First-principles data

Ag2HgGeS2Te2 (space group Fmm2) (on the lattice of Ag2HgSnS2Te2) was studied in DFT-r2SCAN, where its average nearest-neighbor distance ⟨d_NN⟩ equals 2.498 Å and its mean Ge-site bond distance (CN = 4) equals 2.448 Å.
ordered Ge0.25Si0.75 (space group P-4m2) (+2.4% strain along [100], no Poisson relaxation) was studied in DFT-r2SCAN, where its average nearest-neighbor distance ⟨d_NN⟩ equals 2.385 Å, its minimum first-shell distance around Si equals 2.369 Å and its longest Si–neighbour distance in the first coordination sphere equals 2.423 Å.
VSi (space group P2_13) (lattice fixed to that of WSi) was studied in DFT-r2SCAN, where its average nearest-neighbor distance ⟨d_NN⟩ equals 2.441 Å and its mean V-site bond distance (CN = 13) equals 2.781 Å.
SnHfO3 (space group P2_1/m) (lattice fixed to that of PbHfO3) was studied in DFT-r2SCAN, where its average nearest-neighbor distance ⟨d_NN⟩ equals 2.126 Å and its mean Sn-site bond distance (CN = 4) equals 2.277 Å.
Within DFT-r2SCAN, ZrCoGe2Si2 (space group R3m) (lattice fixed to that of TiCoGe2Si2) is found to have an average nearest-neighbor distance ⟨d_NN⟩ of 2.334 Å and a mean Zr-site bond distance (CN = 8) of 2.757 Å.
MgGa2SiP4 (space group I-42m) (lattice fixed to that of MgGa2SiAs4) was studied in DFT-r2SCAN, where its average nearest-neighbor distance ⟨d_NN⟩ equals 2.399 Å and its mean P-site bond distance (CN = 4) equals 2.472 Å.
Within r2SCAN+D3(BJ), rhombohedral Bi2Te3 (space group R-3m) (-3.6% strain along [1-100], no Poisson relaxation) is found to have an average nearest-neighbor distance ⟨d_NN⟩ of 3.059 Å, a minimum first-shell distance around Bi of 3.021 Å and a longest Bi–neighbour distance in the first coordination sphere of 3.237 Å.
Within DFT-HSE06, CsBaCO3F (space group P-6m2) (lattice fixed to that of CsSrCO3F) is found to have an average nearest-neighbor distance ⟨d_NN⟩ of 1.882 Å and a mean Ba-site bond distance (CN = 8) of 2.654 Å.
Ca2PbCl6 (space group C2/m) (lattice fixed to that of Ca2PbBr6) was studied in r2SCAN+rVV10, where its average nearest-neighbor distance ⟨d_NN⟩ equals 2.798 Å and its mean Cl-site bond distance (CN = 3) equals 2.837 Å.
Ti2ZrS4Se2 (space group P3m1) (ε_biax = +1% in the (0001) plane, all other strains zero) was studied in r2SCAN+D3(BJ), where its average nearest-neighbor distance ⟨d_NN⟩ equals 2.505 Å, its minimum first-shell distance around S equals 2.432 Å and its longest S–neighbour distance in the first coordination sphere equals 2.529 Å.
Ti4PtZn (space group Cmmm) (lattice fixed to that of Hf4PtZn) was studied in DFT-r2SCAN, where its average nearest-neighbor distance ⟨d_NN⟩ equals 2.921 Å and its mean Ti-site bond distance (CN = 12) equals 3.045 Å.
Within DFT-r2SCAN, BaSiN2 (space group I-42d) (ε_biax = +2.4% in the (110) plane, all other strains zero) is found to have an average nearest-neighbor distance ⟨d_NN⟩ of 2.039 Å, a minimum first-shell distance around Ba of 2.864 Å and a longest Ba–neighbour distance in the first coordination sphere of 2.900 Å.
Within DFT-r2SCAN, Sb4AlP4As (space group I-4m2) (lattice fixed to that of In4AlP4As) is found to have an average nearest-neighbor distance ⟨d_NN⟩ of 2.503 Å and a mean Sb-site bond distance (CN = 4) of 2.605 Å.
Within DFT-r2SCAN, Nb3Rh (space group Pm-3n) (+1% uniaxial strain along [110], other dimensions held) is found to have an average nearest-neighbor distance ⟨d_NN⟩ of 2.656 Å, a minimum first-shell distance around Nb of 2.574 Å and a longest Nb–neighbour distance in the first coordination sphere of 3.175 Å.
Within DFT-r2SCAN, Sn4GeSi3 (space group R3m) (+2.25% shear strain between [1-100] and [0001]) is found to have an average nearest-neighbor distance ⟨d_NN⟩ of 2.558 Å, a minimum first-shell distance around Sn of 2.599 Å and a longest Sn–neighbour distance in the first coordination sphere of 2.789 Å.
ordered Sn0.125Si0.875 (space group P-4m2) (ε_biax = +2.4% in the (001) plane, all other strains zero) was studied in DFT-r2SCAN, where its average nearest-neighbor distance ⟨d_NN⟩ equals 2.434 Å, its minimum first-shell distance around Si equals 2.409 Å and its longest Si–neighbour distance in the first coordination sphere equals 2.578 Å.
Ru2W3CN4 (space group P3m1) (on the lattice of Ti2W3CN4) was studied in DFT-r2SCAN, where its average nearest-neighbor distance ⟨d_NN⟩ equals 2.090 Å and its mean Ru-site bond distance (CN = 6) equals 2.228 Å.
Au6LiAg (space group Cmmm) (+1.5% strain along [010], no Poisson relaxation) was studied in DFT-r2SCAN, where its average nearest-neighbor distance ⟨d_NN⟩ equals 2.847 Å, its minimum first-shell distance around Ag equals 2.862 Å and its longest Ag–neighbour distance in the first coordination sphere equals 2.928 Å.
Ga3NSb2 (space group I-4m2) (lattice fixed to that of In3NSb2) was studied in DFT-r2SCAN, where its average nearest-neighbor distance ⟨d_NN⟩ equals 2.553 Å and its average distance from the Ga site to its first coordination shell equals 2.553 Å.
Within DFT-PBEsol, Pb3MgSe2Te2 (space group R3m) (lattice fixed to that of Pb3CdSe2Te2) is found to have an average nearest-neighbor distance ⟨d_NN⟩ of 3.015 Å and a mean Mg-site bond distance (CN = 6) of 2.928 Å.
Within DFT-HSE06, LuGa2N3 (space group Imm2) (lattice fixed to that of LuAl2N3) is found to have an average nearest-neighbor distance ⟨d_NN⟩ of 1.949 Å and a mean Ga-site bond distance (CN = 4) of 1.930 Å.
AlB2PAs2 (space group Imm2) (+2% strain along [010], no Poisson relaxation) was studied in DFT-PBEsol, where its average nearest-neighbor distance ⟨d_NN⟩ equals 2.088 Å, its minimum first-shell distance around Al equals 2.318 Å and its longest Al–neighbour distance in the first coordination sphere equals 2.463 Å.
Within DFT-r2SCAN, SrCu3SO3 (space group Pm) (remark: doubtful) is found to have an average nearest-neighbor distance ⟨d_NN⟩ of 2.030 Å, a unit cell dimension a of 5.649 Å, a b-axis lattice constant of 3.911 Å, a unit-cell parameter c of 6.241 Å and an average distance between O and its 3 nearest neighbours of 1.955 Å.
Within DFT-r2SCAN, AgCuZnGeSe4 (space group I-4) (lattice fixed to that of AgCuZnSnSe4) is found to have an average nearest-neighbor distance ⟨d_NN⟩ of 2.483 Å and a mean Ge-site bond distance (CN = 4) of 2.442 Å.